PBEsol gives polar o-ZrO₂ with 6.25% of the cations replaced by Cr and 1.56% of the O sites left vacant as compensation (no applied stress, one SQS realization with cell contents Zr₃₀Cr₂O₆₃) (remark: not checked against measurements) a bulk modulus K (VRH) of 196 GPa and a shear modulus G (VRH) of 94 GPa.

r2SCAN predicts that polar orthorhombic (Pca21) HfO₂ with 25% Zr on the cation sites, the dopants filling adjacent cation planes in turn, normal to the b axis (Hf₂₄Zr₈O₆₄ supercell, zero stress) (remark: not checked against measurements) has a bulk modulus K (VRH) of 219 GPa and a shear modulus G (VRH) of 116 GPa.

r2SCAN gives polar orthorhombic HfO₂ (space group Pca2_1) with 3.12% of the cations replaced by Nb and 1.56% of the anions replaced by N (no applied stress, one SQS realization with cell contents Hf₃₁NbO₆₃N) (remark: not checked against measurements) a bulk modulus K (VRH) of 219 GPa and a shear modulus G (VRH) of 118 GPa.

r2SCAN+rVV10 gives monoclinic (P21/c) HfO2 with Nd on 6.25% of the cation sites and compensating vacancies on 1.56% of the O sites (stress-free, one quasi-random Hf30Nd2O63 cell) (remark: not checked against measurements) a bulk modulus K (VRH) of 171 GPa and a shear modulus G (VRH) of 97 GPa.

LDA gives the polar Pca2₁ phase of Hf₀.₅Zr₀.₅O₂ with 9.38 cat.% Ce (no applied stress, one SQS realization with cell contents Zr₁₅Hf₁₄Ce₃O₆₄) (remark: not checked against measurements) a bulk modulus K (VRH) of 229 GPa and a shear modulus G (VRH) of 106 GPa.

HSE06 predicts that ZrO₂:(Sc,Nb) in the polar Pca2₁ phase, on 12.5% and 12.5% of cation sites respectively (no applied stress, one SQS realization with cell contents Zr₂₄Sc₄Nb₄O₆₄) (remark: not checked against measurements) has a bulk modulus K (VRH) of 179 GPa and a shear modulus G (VRH) of 101 GPa.

PBEsol predicts that polar o-HfO₂ with 18.8% of the cations replaced by Cr and 4.69% of the O sites left vacant as compensation (no applied stress, one SQS realization with cell contents Hf₂₆Cr₆O₆₁) (remark: not checked against measurements; uncertain, as one strain is very soft) has a bulk modulus K (VRH) of 162 GPa and a shear modulus G (VRH) of 79 GPa.

LDA gives Pca2_1 Hf₀.₅Zr₀.₅O₂:(Gd,Sc) with 3.12% Gd and 3.12% Sc on the cation sublattice and 1.56% charge-compensating V_O on the O sublattice (no applied stress, one SQS realization with cell contents Hf₁₅Zr₁₅GdScO₆₃) (remark: not checked against measurements) a bulk modulus K (VRH) of 227 GPa and a shear modulus G (VRH) of 106 GPa.

PBEsol gives polar o-HfO₂ with 3.12% of the cations replaced by Mg and 1.56% of the O sites left vacant as compensation (no applied stress, one SQS realization with cell contents Hf₃₁MgO₆₃) (remark: not checked against measurements) a bulk modulus K (VRH) of 213 GPa and a shear modulus G (VRH) of 106 GPa.

r2SCAN+rVV10 gives Hf₀.₅Zr₀.₅O₂:Al,Si (P21/c monoclinic), Al on 12.5% and Si on 6.25% of cation sites, compensating vacancies on 3.12% of O sites (no applied stress, one SQS realization with cell contents Hf₁₃Zr₁₃Al₄Si₂O₆₂) (remark: not checked against measurements) a bulk modulus K (VRH) of 178 GPa and a shear modulus G (VRH) of 78 GPa.

LDA predicts that ZrO₂:(Y,V) in the polar Pca2₁ phase, on 3.12% and 3.12% of cation sites respectively (no applied stress, one SQS realization with cell contents Zr₃₀YVO₆₄) (remark: not checked against measurements) has a bulk modulus K (VRH) of 204 GPa and a shear modulus G (VRH) of 101 GPa.

r2SCAN+rVV10 predicts that ZrO₂:Gd,Ga (P21/c monoclinic), Gd on 3.12% and Ga on 3.12% of cation sites, compensating vacancies on 1.56% of O sites (no applied stress, one SQS realization with cell contents Zr₃₀GdGaO₆₃) (remark: not checked against measurements) has a bulk modulus K (VRH) of 162 GPa and a shear modulus G (VRH) of 85 GPa.